Calculated properties

Crystal; System; Theory; Remark; Standard half-cell reduction potential versus SHE [V]
aqueous half-reaction [Fe(H3SiO4)(H2O)5]²⁺ + e⁻ ⇌ [Fe(H3SiO4)(H2O)5]⁺; ligand, in any protonation state: silicate; LC-ωPBE-D3(BJ)/SMD//B3LYP-D4 with no outer waters and a literature proton hydration energy; "the same calculation in ωB97M-V/SMD missed its lab check; the method's mean absolute error on like measurements is 0.44 V"; 1.18
aqueous half-reaction [Pd(OH)4(H2O)2] + 2 H⁺ + 2 e⁻ ⇌ [Pd(OH)2(H2O)2] + 2 H2O; -; r2SCAN-D4/SMD//B3LYP-D4 with 12 explicit outer waters; the method's mean absolute error on like measurements is 0.30 V; 1.08
aqueous half-reaction [RuOF4(HF)] + 2 e⁻ ⇌ [RuF5(OH)]²⁻; -; r2SCAN-D4/SMD//B3LYP-D4 with no outer waters and a literature proton hydration energy; "the same calculation in ωB97M-V/SMD missed its lab check; the method's mean absolute error on like measurements is 0.26 V"; 1.62
the aqueous half-reaction [Cu(C3H2O4)2(H2O)]²⁻ + e⁻ ⇌ [Cu(C3H2O4)2(H2O)]³⁻; ligand, in any protonation state: malonate; PBE0-D3(BJ)/SMD//B3LYP-D4 with no outer waters and a literature proton hydration energy; "the same calculation in ωB97M-V/SMD missed its lab check; the method's mean absolute error on like measurements is 0.38 V"; -0.68
the aqueous half-reaction [Ir(NH3)(H2O)5]⁴⁺ + e⁻ ⇌ [Ir(NH3)(H2O)5]³⁺; -; LC-ωPBE-D3(BJ)/SMD//B3LYP-D4 with no outer waters and a literature proton hydration energy; "the same calculation in ωB97M-V/SMD missed its lab check; the method's mean absolute error on like measurements is 0.44 V"; 2.99
aqueous half-reaction [Ru(NH3)5(H2O)]³⁺ + e⁻ ⇌ [Ru(NH3)5(H2O)]²⁺; -; ωB97M-V/SMD//B3LYP-D4 with 12 explicit outer waters; the method's mean absolute error on like measurements is 0.19 V; 0.23
aqueous half-reaction [MoOCl2(OH)2(H2O)]⁻ + e⁻ ⇌ [MoCl2(OH)4]²⁻; -; PBE0-D3(BJ)/SMD//B3LYP-D4 with 12 explicit outer waters; the method's mean absolute error on like measurements is 0.19 V; -0.42
the aqueous half-reaction [WO(OH)2(H2O)3]⁺ + e⁻ ⇌ [W(OH)4(H2O)2]; -; LC-ωPBE-D3(BJ)/SMD//B3LYP-D4 with no outer waters and a literature proton hydration energy; "the same calculation in ωB97M-V/SMD missed its lab check; the method's mean absolute error on like measurements is 0.44 V"; -0.82
aqueous half-reaction [CrF4(H2O)2]⁻ + e⁻ ⇌ [CrF4]²⁻ + 2 H2O; -; PBE0-D3(BJ)/SMD//B3LYP-D4 with no outer waters and a literature proton hydration energy; "the same calculation in ωB97M-V/SMD missed its lab check; the method's mean absolute error on like measurements is 0.38 V"; -1.15
half-reaction [RuF2(H2O)4]⁺(aq) + e⁻ → [RuF2(H2O)4](aq); -; ωB97M-V/C-PCM//B3LYP-D4 with no outer waters and a literature proton hydration energy; the same calculation in ωB97M-V/SMD missed its lab check; 0.08
half-reaction [Fe(C2O4)(H2O)4]⁺(aq) + e⁻ → [Fe(C2O4)(H2O)4](aq); ligand, in any protonation state: oxalate; ωB97M-V/SMD//B3LYP-D4 with no outer waters and a literature proton hydration energy; "this method missed its lab check; the method's mean absolute error on like measurements is 0.49 V"; 1.22
aqueous half-reaction [MoOF4(H2O)]⁻ + H⁺ + e⁻ ⇌ [MoF4(OH)(H2O)]⁻; -; PBE0-D3(BJ)/SMD//B3LYP-D4 with no outer waters; "the same calculation in ωB97M-V/SMD missed its lab check; the method's mean absolute error on like measurements is 0.38 V"; -0.42
the aqueous half-reaction [Cu(OH)3(H2O)]⁻ + H⁺ + e⁻ ⇌ [Cu(OH)2]⁻ + 2 H2O; -; ωB97M-V/SMD//B3LYP-D4 with no outer waters; "this method missed its lab check; the method's mean absolute error on like measurements is 0.49 V"; 1.08
the aqueous half-reaction [Sn(H2PO4)(OH)3(H2O)2] + 2 e⁻ ⇌ [Sn(HPO4)(OH)2]²⁻ + 3 H2O; ligand, in any protonation state: phosphate; LC-ωPBE-D3(BJ)/SMD//B3LYP-D4 with no outer waters and a literature proton hydration energy; "the same calculation in ωB97M-V/SMD missed its lab check; the method's mean absolute error on like measurements is 0.44 V"; -0.19
the aqueous half-reaction [Mn(OH)4(H2O)2]⁻ + e⁻ ⇌ [Mn(OH)4]²⁻ + 2 H2O; -; ωB97M-V/SMD//B3LYP-D4 with no outer waters and a literature proton hydration energy; "this method missed its lab check; the method's mean absolute error on like measurements is 0.49 V; a structure keeps a stray imaginary mode"; -0.38
aqueous half-reaction [AsO3(OH)]²⁻ + 2 H⁺ + 2 e⁻ ⇌ [AsO2(OH)]²⁻ + H2O; -; ωB97M-V/SMD//B3LYP-D4 with no outer waters; "this method missed its lab check; the method's mean absolute error on like measurements is 0.49 V"; 0.05
aqueous half-reaction [Pd(OH)4(H2O)2] + 2 e⁻ ⇌ [Pd(OH)4]²⁻ + 2 H2O; -; ωB97M-V/SMD//B3LYP-D4 with no outer waters and a literature proton hydration energy; "this method missed its lab check; the method's mean absolute error on like measurements is 0.49 V"; 1.02
the aqueous half-reaction [MoOF5]⁻ + H⁺ + e⁻ ⇌ [MoF5(OH)]⁻; -; r2SCAN-D4/SMD//B3LYP-D4 with no outer waters; "the same calculation in ωB97M-V/SMD missed its lab check; the method's mean absolute error on like measurements is 0.26 V"; -0.25
half-reaction [CoF2(H2O)4]⁺(aq) + e⁻ → [CoF2(H2O)4](aq); -; ωB97M-V/C-PCM//B3LYP-D4 with no outer waters and a literature proton hydration energy; the same calculation in ωB97M-V/SMD missed its lab check; 2.05
reduction half-reaction [VOCl(H2O)4]⁺ + H⁺ + e⁻ ⇌ [VCl(OH)(H2O)4]⁺ in aqueous solution; -; ωB97M-V/SMD//B3LYP-D4 with 12 explicit outer waters; the method's mean absolute error on like measurements is 0.19 V; 0.79
reduction half-reaction [V(OH)2(H2O)4]⁺ + H⁺ + e⁻ ⇌ [V(OH)(H2O)5]⁺ in aqueous solution; -; r2SCAN-D4/SMD//B3LYP-D4 with no outer waters; "the same calculation in ωB97M-V/SMD missed its lab check; the method's mean absolute error on like measurements is 0.26 V"; -0.72
aqueous half-reaction [MoOF3(HF)(H2O)] + e⁻ ⇌ [MoF4(OH)(H2O)]⁻; -; PBE0-D3(BJ)/SMD//B3LYP-D4 with no outer waters and a literature proton hydration energy; "the same calculation in ωB97M-V/SMD missed its lab check; the method's mean absolute error on like measurements is 0.38 V"; 0.17
aqueous half-reaction [Ti(OH)(H2O)5]³⁺ + H⁺ + e⁻ ⇌ [Ti(H2O)6]³⁺; -; ωB97M-V/SMD//B3LYP-D4 with 12 explicit outer waters; the method's mean absolute error on like measurements is 0.19 V; 0.51
aqueous half-reaction [Ru(C2H3O2)(H2O)5]²⁺ + e⁻ ⇌ [Ru(C2H3O2)(H2O)5]⁺; ligand, in any protonation state: acetate; r2SCAN-D4/SMD//B3LYP-D4 with 12 explicit outer waters; "the method's mean absolute error on like measurements is 0.30 V; a structure keeps a stray imaginary mode"; -0.32
aqueous half-reaction [CrO3Cl2]²⁻ + H2O + 3 H⁺ + 3 e⁻ ⇌ [CrCl2(OH)3(H2O)]²⁻; -; ωB97M-V/C-PCM//B3LYP-D4 with no outer waters; the same calculation in ωB97M-V/SMD missed its lab check; 1.33
aqueous half-reaction [MoOCl2(OH)(H2O)2] + e⁻ ⇌ [MoCl2(OH)3(H2O)]⁻; -; r2SCAN-D4/SMD//B3LYP-D4 with 12 explicit outer waters; the method's mean absolute error on like measurements is 0.30 V; -0.43
aqueous half-reaction [Fe(C3H4N2)(H2O)5]³⁺ + e⁻ ⇌ [Fe(C3H4N2)(H2O)5]²⁺; ligand, in any protonation state: imidazole; LC-ωPBE-D3(BJ)/SMD//B3LYP-D4 with no outer waters and a literature proton hydration energy; "the same calculation in ωB97M-V/SMD missed its lab check; the method's mean absolute error on like measurements is 0.44 V"; 1.76
aqueous half-reaction [CuO(H2O)4]⁺ + e⁻ ⇌ [Cu(OH)2(H2O)3]; -; r2SCAN-D4/SMD//B3LYP-D4 with 12 explicit outer waters; the method's mean absolute error on like measurements is 0.30 V; 1.94
aqueous half-reaction [RuO(OH)4] + H2O + 2 H⁺ + 2 e⁻ ⇌ [Ru(OH)4(H2O)2]; -; ωB97M-V/C-PCM//B3LYP-D4 with no outer waters; the same calculation in ωB97M-V/SMD missed its lab check; 1.02
aqueous half-reaction [VOCl(H2O)4]⁺ + e⁻ ⇌ [VCl(OH)2(H2O)3]; -; r2SCAN-D4/SMD//B3LYP-D4 with 12 explicit outer waters; the method's mean absolute error on like measurements is 0.30 V; -0.01
aqueous half-reaction [MoCl(OH)4(H2O)]⁻ + H⁺ + e⁻ ⇌ [MoCl(OH)3(H2O)2]⁻; -; LC-ωPBE-D3(BJ)/SMD//B3LYP-D4 with no outer waters; "the same calculation in ωB97M-V/SMD missed its lab check; the method's mean absolute error on like measurements is 0.44 V; a structure keeps a stray imaginary mode"; -0.40
the aqueous half-reaction [Cu(CN)(H2O)4]⁺ + e⁻ ⇌ [Cu(CN)(H2O)3] + H2O; ligand, in any protonation state: cyanide; r2SCAN-D4/SMD//B3LYP-D4 with no outer waters and a literature proton hydration energy; "the same calculation in ωB97M-V/SMD missed its lab check; the method's mean absolute error on like measurements is 0.26 V"; 0.69